At the r2SCAN level, Ta-substituted ZnO (P63mc, Zn-site dopant fraction 2.08%, dopant density 8.8×10²⁰ cm⁻³) (periodic impurity array (q = 0), undoped r2SCAN latt. params., site sym. 3m, w/o SOC) (remark: not checked against measurements; its carriers are neither clearly free nor bound) shows an avg. energy of the Ta d level in the CB (vs. VBM) of 3.94 eV, a lower edge of the resonant Ta d level in the CB with respect to the VBM of 3.57 eV, a maximum energy of the Ta d band within the conduction band (VBM = 0) of 4.36 eV, a Ta d-level filling in the conduction band of 0.0 % and a projection of the conduction-band Ta d level onto the Ta atom of 44 %.